Computed values

Crystal, Symmetry, Functional, Result
Al₂In₂PAs₃, Amm2, DFT-PBEsol, shear modulus (Hill average) 33.61 GPa; Young's modulus (Hill average) 86.34 GPa; energy of mixing from In4PAs3 and Al4PAs3 in the Amm2 structure 11.17 meV/atom; Poisson's ratio (Hill average) 0.284; Vickers hardness (empirical estimate) 5.076 GPa; longitudinal speed of sound in a polycrystal 4.960 km/s
Ge₂NPO, Cc, MACE-MPA-0 (machine-learned potential), shear modulus (Hill average) 31.24 GPa; Young's modulus (Hill average) 77.67 GPa; Poisson's ratio (Hill average) 0.243; longitudinal speed of sound in a polycrystal 4.789 km/s; transverse speed of sound in a polycrystal 2.789 km/s; elastic Debye temperature 357.9 K